First-principles data

At the r2SCAN level, U2Ti3Si4 (space group P2_1/c) shows a states at Fermi level with spin-orbit coupling of 0.94 per eV per atom.
According to r2SCAN, B2 HfCo (space group Pm-3m) has a mean Bader basin volume (Hf) of 14.1 Å³ and a mean Bader basin volume (Co) of 17.7 Å³.
At the r2SCAN level, CaNiPt (space group Imma) shows an elastic constant (C44) of 58.2 GPa, an elastic constant (C55) of 66.9 GPa and an elastic constant (C66) of 46.0 GPa.
At the r2SCAN level, Mg3Cu2Ga4 (space group C2/m) shows a states at the Fermi level per eV per atom of its element (Cu 3d) of 0.079, a states at the Fermi level per eV per atom of its element (Ga 4s) of 0.047 and a states at the Fermi level per eV per atom of its element (Ga 4p) of 0.44.
At the r2SCAN level, CoRu3Ga4 (space group P4/mmm) shows a bulk modulus of 207 GPa.
According to r²SCAN+U, AgCuIrO4 (space group Imma) has a states at Fermi level with spin-orbit coupling of 0.55 per eV per atom.
At the r²SCAN+rVV10 level, KIn2GaBr4 (space group P2/m) shows a nearest neighbours (Ga–Br) of 3.16 Å, a nearest neighbours (K–Br) of 3.20 Å and a nearest neighbours (In–Br) of 3.27 Å.
According to r²SCAN shifted to the HSE06 gap + SOC, NaYTe2 (space group R-3m) has a computed onset above band gap of 1.13 eV, an onset of direct absorption at 10 per μm of 2.87 eV, a direct absorption at 589 nm of 0.00 per μm and an efficiency of an ideal solar cell 0.5 μm thick by direct absorption of 4.5 %.